{"formula": "Ba3HfTi2O9", "sg": "Cm", "xc": "PBE", "me* [mₑ]": 0.67}
{"formula": "rhombohedral AlY3O6", "sg": "R3, no. 146", "case": "+1.6% biaxial strain in (0001), no Poisson relaxation", "xc": "LDA", "calculated minimum direct energy gap [eV]": 4.290}
{"formula": "orthorhombic PbSi2C2Sn", "sg": "Imm2, no. 44", "xc": "PBE", "electronic DOS in a window of about ±0.2 eV centered on the Fermi energy [states/eV per atom]": 0.191}
{"formula": "SnGePb6", "sg": "Amm2", "xc": "MACE-MPA-0 (machine-learned potential)", "remark": "doubtful: it relaxed to a cell whose proportions differ from the given one's by over 8%", "bulk modulus B [GPa]": 30}
{"formula": "Bi2SnTe4", "case": "nanosheet", "xc": "r2SCAN", "remark": "doubtful: it includes the strain energy of another functional's geometry", "heat of formation [eV/atom]": -0.25}
{"formula": "B1 lanthanum arsenide", "case": "uniaxial strain ∥ [111]: +1%, transverse dimensions constant", "xc": "rSCAN", "strain energy [meV/atom]": 0.961, "uniaxial stress (tension positive) [GPa]": 1.125}
{"formula": "ZrVSe4", "case": "nanosheet, isotropic in-plane strain of +3.6%", "xc": "PBEsol", "WF [eV]": 5.66}
{"formula": "wurtzite MgO", "sg": "P63mc", "case": "+2% biaxial strain in the (10-10) plane", "xc": "rigid-ion Morse (force field)", "strain energy [meV/atom]": 3.221, "half-trace of the in-plane stress tensor (compression negative) [GPa]": 2.192}